| Formula | Symmetry | Case | Theory | Remark | Result |
|---|---|---|---|---|---|
| HfZr2NiSi4 | Pm | ε_biax = -1.5% in the (010) plane | DFT-PBEsol | - | mean density of states in a window of roughly ±0.2 eV centred on EF 0.488 states/eV per atom; E(ε) − E(0) 4.573 meV/atom; mean in-plane normal stress in the tension-positive convention -3.099 GPa |
| MgLa2CoC | P4/mmm | at 8 GPa | DFT (LDA) | - | mean density of states in a window of roughly ±0.2 eV centred on EF 0.684 states/eV per atom |
| Ta2Si | I4/mcm | +0.8% [110] uniaxial strain | rev-vdW-DF2 | - | mean density of states in a window of roughly ±0.2 eV centred on EF 0.556 states/eV per atom |
| Sc3Ni2Ag | P4/mmm | - | DFT-PBEsol | - | mean density of states in a window of roughly ±0.2 eV centred on EF 0.727 states/eV per atom |
| NbSnAs | P4/nmm | using the NbGeAs cell parameters | DFT-PBEsol | - | mean density of states in a window of roughly ±0.2 eV centred on EF 0.290 states/eV per atom |
| Y2ZnSb4 | P-4m2 | - | SCAN | - | mean density of states in a window of roughly ±0.2 eV centred on EF 0.328 states/eV per atom |
| Ti3Co5 | P4/mmm | - | DFT (LDA) | - | mean density of states in a window of roughly ±0.2 eV centred on EF 1.554 states/eV per atom; spin polarization around the Fermi energy -55.80 %; maximum spin magnetic moment on a single atom 1.214 μB |
| YIr2In | P63/mmc | uniaxial strain ∥ [1-100]: +4.5%, transverse dimensions constant | DFT-r2SCAN | doubtful: the average over energy may be far from the value at the Fermi level itself, and can even change the other way | mean density of states in a window of roughly ±0.2 eV centred on EF 0.942 states/eV per atom |